Computed values

| Compound | Space group | System | Theory | Remark | Result |
|---|---|---|---|---|---|
| K3H2GeNO3 | P-1 | neutral H vacancy (VH) (site 2 of 2), 40-atom cell | BEEF-vdW | - | cell spin magnetic moment 1.001 Bohr magnetons; highest spin moment of any atom 0.546 Bohr magnetons |
| Ti2TaO6 | P4_2/mnm | Cl atom occupying an O lattice site (ClO) (site 1 of 2), 1 in 24 | HISS | - | cell spin magnetic moment 5 Bohr magnetons; highest spin moment of any atom 0.745 Bohr magnetons |
| In2LaCsBr6 | R3 | neutral interstitial Cs (Cs_i), 30-atom cell | LDA | - | cell spin magnetic moment 1 Bohr magnetons; highest spin moment of any atom 0.448 Bohr magnetons |
| SnLiBr3 | - | neutral Li vacancy (VLi) in a sheet, 20-atom cell | LDA | doubtful: the moment doesn't fit the electron count, so bands are partly filled on this k-mesh | cell spin magnetic moment 0.542 Bohr magnetons; highest spin moment of any atom 0.091 Bohr magnetons |
| roquesite (copper indium disulfide) | - | Ta atom occupying a Cu lattice site (TaCu), 1 in 8 | LDA | doubtful: the moment doesn't fit the electron count, so bands are partly filled on this k-mesh | cell spin magnetic moment 0.864 Bohr magnetons; highest spin moment of any atom 0.463 Bohr magnetons |
| Cu2ZnSnS4 | I-4 | Rh substituting for Sn, 1 in 4 | GGA-PBEsol | doubtful | cell spin magnetic moment 0.991 Bohr magnetons; highest spin moment of any atom 0.422 Bohr magnetons |
| AuCsI4O12 | C2 | neutral I vacancy (VI) (site 2 of 2), 36-atom cell | TM | - | cell spin magnetic moment 1 Bohr magnetons; highest spin moment of any atom 0.332 Bohr magnetons |
| CaTi2O4-type magnesium aluminium oxide | - | Fe atom occupying a Mg lattice site (FeMg), 1 in 6 | PBEsol+SOC | - | cell spin magnetic moment 3.999 Bohr magnetons; highest spin moment of any atom 3.527 Bohr magnetons; maximum on-site orbital magnetic moment (absolute value) 0.070 Bohr magnetons |
| Al5GaP6 | R3 | neutral Ga vacancy (VGa), 48-atom cell | mBJ | - | cell spin magnetic moment 3 Bohr magnetons; highest spin moment of any atom 0.323 Bohr magnetons |
| Al4Cu5Ni | P3m1 | Sn atom occupying an Al lattice site (SnAl) (site 1 of 4), 8.33% Sn | HSE06 | doubtful | cell spin magnetic moment 3.67 Bohr magnetons |
| cristobalite-like germanium(IV) selenide | I-42d | Ta atom occupying a Ge lattice site (TaGe), 1 in 10 | GGA-PBEsol | - | cell spin magnetic moment 1 Bohr magnetons; highest spin moment of any atom 0.383 Bohr magnetons |
| IrTaSi | F-43m | As atom occupying a Si lattice site (AsSi), 1 in 16 | HSE06 | doubtful | cell spin magnetic moment 0.250 Bohr magnetons; highest spin moment of any atom 0.020 Bohr magnetons |
| BiSbSeTe2 | - | Br substituting for Te (next to 3 Bi) in a sheet, 7.14% Br | LDA | doubtful | cell spin magnetic moment 0.017 Bohr magnetons; highest spin moment of any atom 0.001 Bohr magnetons |
| Cu2ZnSiSe4 | Pmn21 | Mn substituting for Si, 1 in 4 | r²SCAN+rVV10 | - | cell spin magnetic moment 3.074 Bohr magnetons; highest spin moment of any atom 4.037 Bohr magnetons |
| Al4GaP2As3 | Imm2 | neutral Al vacancy (VAl) (site 2 of 4), 30-atom cell | r²SCAN | - | cell spin magnetic moment 2.965 Bohr magnetons; highest spin moment of any atom 0.286 Bohr magnetons |
| Ca3SiO | Imma | Zr substituting for Ca (10-fold site), 1 in 18 | GAM | doubtful: the moment doesn't fit the electron count, so bands are partly filled on this k-mesh | cell spin magnetic moment 0.543 Bohr magnetons; highest spin moment of any atom 0.251 Bohr magnetons |
| CoAuO2 | R-3m | neutral Co vacancy (VCo), 28-atom cell | r²SCAN+rVV10 | - | cell spin magnetic moment 3 Bohr magnetons; highest spin moment of any atom 0.213 Bohr magnetons |
| SrCaSiO4 | P21/m | Al substituting for Si, 1 in 4 | TASK | - | cell spin magnetic moment 1 Bohr magnetons; highest spin moment of any atom 0.625 Bohr magnetons |
| Ga3In3Sc2N8 | Cm | neutral In vacancy (VIn) (site 2 of 3), 32-atom cell | r²SCAN | - | cell spin magnetic moment 3 Bohr magnetons; highest spin moment of any atom 0.710 Bohr magnetons |
| CsRb2IrO4 | I-4m2 | S substituting for O, 1 in 16 | r²SCAN | - | cell spin magnetic moment 8 Bohr magnetons; highest spin moment of any atom 0.786 Bohr magnetons |
| HfSiO4 | I41/amd | V substituting for Si, 1 in 8 | r²SCAN+rVV10 | - | cell spin magnetic moment 1 Bohr magnetons; highest spin moment of any atom 0.766 Bohr magnetons |
| SrSc2O4 (strontium scandate) | Fd-3m | neutral Sc vacancy (VSc), 56-atom cell | GGA-PBEsol | doubtful: the moment doesn't fit the electron count, so bands are partly filled on this k-mesh | cell spin magnetic moment 2.383 Bohr magnetons; highest spin moment of any atom 0.170 Bohr magnetons |
| Ba2GeP2 | P2_1/c | In atom occupying a Ge lattice site (InGe), 1 in 8 | r²SCAN | - | cell spin magnetic moment 1 Bohr magnetons; highest spin moment of any atom 0.081 Bohr magnetons |
| MgSnN2 (magnesium tin nitride) | I-42d | Ga atom occupying a Sn lattice site (GaSn), 1 in 8 | r²SCAN | doubtful | cell spin magnetic moment 0.414 Bohr magnetons; highest spin moment of any atom 0.066 Bohr magnetons |
| Mn2CaNAs | Cmcm | neutral Mn antisite on the As site (MnAs), 30-atom cell | GGA-PBEsol | doubtful: the moment doesn't fit the electron count, so bands are partly filled on this k-mesh | cell spin magnetic moment 1.673 Bohr magnetons; highest spin moment of any atom 1.848 Bohr magnetons |
| Li2KAs | R-3m | Se atom occupying an As lattice site (SeAs), 1 in 16 | r²SCAN | doubtful | cell spin magnetic moment 0.000 Bohr magnetons; highest spin moment of any atom 0.000 Bohr magnetons |
| FeLa2LiO6 | R-3 | Ta atom occupying a La lattice site (TaLa), 1 in 8 | r²SCAN+rVV10 | not the ground state | cell spin magnetic moment 14 Bohr magnetons; highest spin moment of any atom 2.955 Bohr magnetons |
| In2Al4P3Sb3 | P3m1 | Si substituting for In (next to 3 P and 1 Sb), 1 in 8 | HSE06 | doubtful | cell spin magnetic moment 0.016 Bohr magnetons; highest spin moment of any atom 0.004 Bohr magnetons |
| Ba2NH | R3m | O substituting for N, 1 in 7 | BLYP | doubtful | cell spin magnetic moment 0.001 Bohr magnetons; highest spin moment of any atom 0.000 Bohr magnetons |
| SrCrF4 | I4/mcm | neutral Cr-on-Sr antisite, 24-atom cell | r²SCAN | - | cell spin magnetic moment 20 Bohr magnetons; highest spin moment of any atom 3.430 Bohr magnetons |
| Cs4AgI3 | Cmmm | Te substituting for I (site 2 of 2), 1 in 12 | r²SCAN+D4 | - | cell spin magnetic moment 1 Bohr magnetons; highest spin moment of any atom 0.549 Bohr magnetons |
| matlockite-type BaFI | - | S atom occupying a F lattice site (SF), 1 in 8 | PBEsol+D3(BJ) | - | cell spin magnetic moment 0.959 Bohr magnetons; highest spin moment of any atom 0.474 Bohr magnetons |